Computed values

With PET-OMat-S (machine-learned potential), we obtain for a neutral Ba vacancy (12-fold site) in Ba3Al2Sn3 in P21/m (32-atom cell, from the pure elements) a formation energy of 2.00 eV.
With PBEsol, we obtain for a neutral As vacancy defect (site 3 of 3) in tetragonal lanthanum palladium gold arsenide (La2Pd3AuAs4) in P-4m2, tetragonal (30-atom cell, from the pure elements) a formation energy of 1.98 eV.
With r²SCAN, we obtain for neutral N in an interstitial position in hexagonal magnesium silicide (Mg15Si) in P-6m2, hexagonal (48-atom cell, Si-rich) a formation energy of -1.51 eV.
With r²SCAN, we obtain for a neutral In vacancy defect (site 1 of 2) in hexagonal La-Y-In compound LaYIn6 in P-6m2, hexagonal (24-atom cell, from the pure elements) a formation energy of 1.14 eV.
Calculations on neutral O in an interstitial position in tetragonal Ca-Au-Ga-Al compound Ca2Au3Ga4Al in P-4m2, tetragonal (30-atom cell, from the pure elements) with WC (remark: doubtful: it includes the strain energy of another functional's geometry) yield a formation energy of -3.25 eV.
Calculations on a neutral O vacancy defect (site 4 of 4) in orthorhombic barium lead tin oxide (BaPbSn2O6) in Pmm2, orthorhombic (40-atom cell, from the pure elements) with HSE06 (remark: doubtful: it includes the strain energy of another functional's geometry) yield a formation energy of 4.31 eV.
Calculations on neutral interstitial N in orthorhombic Hf3N2O3 in Cmc2_1, orthorhombic (32-atom cell, from the pure elements) with r²SCAN yield a formation energy of 1.64 eV.
Calculations on neutral interstitial Pt in trigonal hafnium platinum selenide (HfPt4Se10) in P-3m1, trigonal (45-atom cell, from the pure elements) with optB88-vdW (remark: doubtful: it includes the strain energy of another functional's geometry) yield a formation energy of 1.54 eV.
Calculations on neutral interstitial Rh in tetragonal Zr-Rh-Al compound ZrRhAl5 in P4/mmm, tetragonal (28-atom cell, from the pure elements) with SevenNet-0 (machine-learned potential) yield a formation energy of -1.53 eV.
With r2SCAN+SOC, we obtain for a neutral Nb vacancy defect in tetragonal Nb-Au-Al compound NbAuAl in I4mm, tetragonal (27-atom cell, from the pure elements) a formation energy of 1.62 eV.
With r²SCAN, we obtain for neutral O in an interstitial position in tetragonal cesium ruthenium arsenide (CsRu2As2) in I4/mmm, tetragonal (25-atom cell, from the pure elements) a formation energy of -2.15 eV.
Calculations on a neutral Ga-on-Y antisite in tetragonal Y-Ag-Cu-Ga compound Y2AgCu4Ga3 in P-4m2, tetragonal (30-atom cell, from the pure elements) with HSE06 (remark: doubtful: it includes the strain energy of another functional's geometry) yield a formation energy of 3.12 eV.
Calculations on a neutral Ba vacancy in Ba2IrAgN in P4/mmm (30-atom cell, from the pure elements) with HSE06 (remark: doubtful: it includes the strain energy of another functional's geometry) yield a formation energy of 2.38 eV.
Calculations on a neutral P-on-Ga antisite (site 2 of 3) in orthorhombic As2Ga5InP4 in C222, orthorhombic (24-atom cell, from the pure elements) with HSE06 (remark: doubtful: it includes the strain energy of another functional's geometry) yield a formation energy of 3.17 eV.
With r2SCAN+D3(BJ), we obtain for a neutral Ga vacancy defect (site 2 of 3) in trigonal ordered Sc0.5In0.125Ga0.375N in P3m1, trigonal (48-atom cell, from the pure elements) (remark: doubtful: the cells may differ in a second way, such as a distortion that only some of them made, so their differences needn't come from the stated change) a formation energy of 6.83 eV.
Calculations on a neutral Ba-on-Pt antisite (6-fold site) in monoclinic Ba-Pt-Sn compound Ba3Pt7Sn2 in C2/m, monoclinic (36-atom cell, from the pure elements) with r²SCAN yield a formation energy of 2.28 eV.
Calculations on neutral C in an interstitial position in tetragonal Mg-Ga-Sn compound Mg6GaSn in P4/mmm, tetragonal (32-atom cell, from the pure elements) with HSE06 (remark: doubtful: it includes the strain energy of another functional's geometry) yield a formation energy of 0.70 eV.
With PBEsol, we obtain for neutral interstitial Cd in monoclinic ordered Cd0.25Zn0.75S0.75Te0.25 in Cm, monoclinic (32-atom cell, from the pure elements) a formation energy of 2.35 eV.
With r²SCAN, we obtain for a neutral C interstitial in W3GaAl3Ge2 in C2 (27-atom cell, from the pure elements) a formation energy of 2.23 eV.
With HSE06, we obtain for a neutral Hf-on-Bi antisite in trigonal Hf-Zr-Zn-Bi compound Hf3Zr3ZnBi2 in P31m, trigonal (27-atom cell, from the pure elements) (remark: doubtful: it includes the strain energy of another functional's geometry) a formation energy of 2.94 eV.
With LDA, we obtain for a neutral Cu-on-Pd antisite (site 2 of 4) in Zr2Pd9Cu in P4/mmm (24-atom cell, from the pure elements) (remark: doubtful: it includes the strain energy of another functional's geometry) a formation energy of 0.81 eV.
With vdW-DF3-opt2, we obtain for neutral interstitial C in tetragonal CSi11 in P-4m2, tetragonal (48-atom cell, Si-rich) (remark: doubtful: it includes the strain energy of another functional's geometry) a formation energy of 1.69 eV.
Calculations on a neutral N vacancy (site 5 of 6) in Ga2B5N6As in Cm (42-atom cell, from the pure elements) with r²SCAN yield a formation energy of 3.19 eV.
With r²SCAN, we obtain for a neutral Al vacancy defect in cubic magnesium aluminum niobium oxide (Mg4AlNbO8) in F-43m, cubic (56-atom cell, from the pure elements) a formation energy of 13.58 eV.
With r²SCAN, we obtain for neutral He in an interstitial position in trigonal potassium silver ruthenium chloride (KAgRuCl6) in P312, trigonal (27-atom cell, from the pure elements) a formation energy of 0.03 eV.
With PBEsol, we obtain for a neutral O vacancy defect (next to 2 Ir and 1 Ru) in rhombohedral ruthenium iridium oxide (RuIr3O8) in R-3, rhombohedral (24-atom cell, from the pure elements) a formation energy of 3.85 eV.
Calculations on a neutral Se vacancy defect (next to 2 Al and 1 Ga) in a sheet of gallium aluminum selenide (GaAlSe3) (60-atom cell, from the pure elements) with r²SCAN yield a formation energy of 2.65 eV.
With PBEsol, we obtain for a neutral Co vacancy defect (12-fold site) in hexagonal cobalt zirconium silicide (Co6ZrSi4) in P-6m2, hexagonal (33-atom cell, from the pure elements) a formation energy of 1.69 eV.
With HSE06, we obtain for a neutral Ga vacancy defect (site 1 of 7) in orthorhombic Mg-Ga compound Mg3Ga13 in Amm2, orthorhombic (32-atom cell, Mg-rich) (remark: doubtful: it includes the strain energy of another functional's geometry) a formation energy of 0.25 eV.
Calculations on a neutral Al-on-Zn antisite (4-fold site) in tetragonal Sr-Zn-Al compound Sr2Zn3Al5 in P-4m2, tetragonal (30-atom cell, from the pure elements) with r²SCAN yield a formation energy of -0.25 eV.
Calculations on a neutral Zn-on-Hf antisite in HfTiIr2Co2Zn2 in P-4m2 (32-atom cell, from the pure elements) with MACE-MPA-0 (machine-learned potential) yield a formation energy of 1.76 eV.
Calculations on a neutral Ga vacancy defect (site 1 of 5) in tetragonal Y-Pd-Ga compound Y2PdGa7 in P4mm, tetragonal (30-atom cell, from the pure elements) with HSE06 (remark: doubtful: it includes the strain energy of another functional's geometry) yield a formation energy of 0.93 eV.